First-principles data

Cs$_{2}$NaCoC$_{6}$N$_{6}$ (space group P2$_{1}$/c, no. 14) / r2SCAN / bulk modulus B$_{0}$: 22 GPa
C$_{34}$H$_{32}$N$_{4}$O$_{8}$Zn$_{2}$ (space group P$\bar{1}$, no. 2) / r2SCAN+rVV10 / C 2p electron count per atom (filled states): 2.7 / centre of gravity of the occupied C 2p states with respect to the top of the valence band: -5.08 eV / O 2p electron count per atom (filled states): 4.8 / centre of gravity of the occupied O 2p states with respect to the top of the valence band: -3.65 eV
Tl$_{2}$GeBr$_{4}$ (space group C2/m, no. 12) / r2SCAN+rVV10 shifted to the HSE06 gap / index of refraction at 589 nm along a principal axis tilted 17° from a: 2.52 / refractive index along the b axis at 589 nm: 2.61 / refractive index (589 nm, 43° from c): 2.71
GaZn$_{2}$PdSc$_{4}$ (space group R$\bar{3}$m, no. 166) / r2SCAN / Sc 3d electron count per atom (filled states): 2.0 / normalized first moment of the occupied Sc 3d projected density of states about E$_{F}$: -1.85 eV / Pd 4d electron count per atom (filled states): 9.3 / normalized first moment of the occupied Pd 4d projected density of states about E$_{F}$: -3.64 eV / Zn 3d electron count per atom (filled states): 9.9 / normalized first moment of the occupied Zn 3d projected density of states about E$_{F}$: -7.40 eV
ZnCd$_{2}$Hg$_{2}$Te$_{5}$ (space group I$\bar{4}$m2, no. 119) / r2SCAN+rVV10 shifted to the HSE06 gap / calculated onset energy in excess of the band gap E$_{g}$: 0.06 eV / E$_{onset}$ (direct absorption, α = 10/μm): 1.92 eV / direct absorption coefficient at 589 nm: 14 per μm / ideal solar cell efficiency η (thickness L = 0.5 μm, direct absorption): 27.0 %
AgHgPuO5 (space group C2/c) / r2SCAN / magnetization M: 0.00 μB per atom
Ni$_{6}$MnSb (space group P$\bar{6}$m2, no. 187) / r2SCAN (remark: metallic, and in good metals electrons carry most of the heat) / Pugh's ratio B/G: 2.54 / speed of longitudinal sound waves: 5.45 km/s / transverse wave speed c$_{T}$: 2.77 km/s / average elastic wave velocity v$_{m}$: 3.10 km/s / θ$_{D}$: 404 K / κ$_{ph}$,min: 1.2 W m⁻¹ K⁻¹
Y$_{3}$AsTe$_{3}$ (space group P6$_{3}$/m, no. 176) / r2SCAN+rVV10 / slope of E$_{g}$ versus pressure: -74.6 meV/GPa / calculated V(dE_g/dV): 2.56 eV / calculated logarithmic volume derivative of the minimum direct bandgap: 2.70 eV / bulk modulus (K): 34.3 GPa
ThAuRbSe$_{3}$ (space group Cmcm, no. 63) / r2SCAN+rVV10 / E$_{f}$: -1.47 eV atom⁻¹
SnPdMgSc (space group F$\bar{4}$3m, no. 216) / r2SCAN / volume: 19.3 A^3/atom
LaIr2Al2 (space group I4/mmm) / r2SCAN / E$_{f}$: -0.93 eV atom⁻¹
RuMnSi$_{2}$ (space group P4/mmm, no. 123) / r2SCAN / C$_{abs}$/V of a small sphere in water (400–700 nm): 11 μm²/μm³ / C$_{abs}$/V of a small sphere in water (700–1350 nm): 11 μm²/μm³